Calculated properties

crystal  space group  case  theory  result
SnAu  Fm-3m, No. 225  119Sn Mössbauer spectrum  r2SCAN  Sn IS vs. CaSnO3 or SnO2 2.40 mm/s; Mössbauer quadrupole splitting of tin 0.00 mm/s
SnZrNi2  Fm-3m, No. 225  119Sn Mössbauer spectrum  r2SCAN  Sn IS vs. CaSnO3 or SnO2 1.25 mm/s; Mössbauer quadrupole splitting of tin 0.00 mm/s
SnGa2Ag2  P4/mbm, No. 127  119Sn Mössbauer spectrum  r2SCAN  Sn IS vs. CaSnO3 or SnO2 2.77 mm/s; Mössbauer quadrupole splitting of tin 0.64 mm/s; principal component of the electric field gradient at the tin site -7.67 ×10²¹ V/m²; EFG asymmetry (Sn) 0.00
Sn3PdRh2Sc3  P-62m, No. 189  119Sn Mössbauer spectrum  r2SCAN  Sn IS vs. CaSnO3 or SnO2 1.66 mm/s; Mössbauer quadrupole splitting of tin -1.38 mm/s; principal component of the electric field gradient at the tin site 14.7 ×10²¹ V/m²; EFG asymmetry (Sn) 0.91
SnAu2Ca2  Immm, No. 71  119Sn Mössbauer spectrum  r2SCAN  Sn IS vs. CaSnO3 or SnO2 1.89 mm/s; Mössbauer quadrupole splitting of tin 0.75 mm/s; principal component of the electric field gradient at the tin site -8.84 ×10²¹ V/m²; EFG asymmetry (Sn) 0.33
Zr4GaSn  P4/mcc  119Sn Mössbauer spectrum  r2SCAN  Sn IS vs. CaSnO3 or SnO2 1.74 mm/s; Mössbauer quadrupole splitting of tin -1.51 mm/s; principal component of the electric field gradient at the tin site 18.2 ×10²¹ V/m²; EFG asymmetry (Sn) 0.00
SnAgSbS4  Imma, No. 74  119Sn Mössbauer spectrum  r2SCAN  Sn IS vs. CaSnO3 or SnO2 1.20 mm/s; Mössbauer quadrupole splitting of tin 0.48 mm/s; principal component of the electric field gradient at the tin site -5.66 ×10²¹ V/m²; EFG asymmetry (Sn) 0.36
SnLa3O6  Cmc21, No. 36  119Sn Mössbauer spectrum  r2SCAN  Sn IS vs. CaSnO3 or SnO2 1.83 mm/s; Mössbauer quadrupole splitting of tin 0.74 mm/s; principal component of the electric field gradient at the tin site -7.78 ×10²¹ V/m²; EFG asymmetry (Sn) 0.95